Mg2SiO4 (No. 74) by GGA-PBEsol => ε(0) 10 [observed: Mg2SiO4 (forsterite, orthorhombic, Pnma): static permittivity 6.2]
CdSnSeO6 (P312) by r²SCAN => ε(0) 12